Computed values

Formula  Case  Method  Remark  (0/-1) charge transition level above the VBM of 4H-SiC [eV]  (0/-2) charge transition level above the VBM of 4H-SiC [eV]  (-1/-2) charge transition level above the VBM of 4H-SiC [eV]
O vacancy with added H and OH near the interface of SiO2 on the polar faces of 4H-SiC  d = 0.9 Å into a-SiO2 from interface 1, 4H-SiC(0001) Si face / a-SiO2  HISS  one site in one model; one charge is only metastable; a lower structure may be missing; the same calculation in HSE06 missed its lab check  4.09  4.05  4.01